La6Pd9Au3Si2Sb10 (P1), middle dopant pair | HSE06 hybrid DFT | mean density of states in a window of roughly ±0.4 eV centred on E_F 0.275 states/eV per atom
HgZnSeTe (Pmn2_1), (100) slab, 4.3-Å-thick slab | GGA-PBEsol | electron affinity (EA) 3.62 eV
Cu2SnSeTe2 (Cmc2_1) | r2SCAN meta-GGA | mean density of states in a window of roughly ±0.4 eV centred on E_F 0.248 states/eV per atom
ThPbBr6 (P-31c) | HSE06 hybrid DFT | calculated band gap 4.01 eV